Crystal & Case & Functional & Remark & Equilibrium charge state for E$_{F}$ = E$_{VBM}$ of 4H-SiC [e] & Equilibrium defect charge with E$_{F}$ aligned to the bottom of the conduction band of 4H-SiC [e] \\
\hline
C dangling bond (backed by three Si) near the interface of nitrided SiO2 on 4H-SiC(11-20) & 0.8 Å on the 4H-SiC side of interface 1 & TASK & one site in one model; shallow levels aren't counted & 0.00 & -1 \\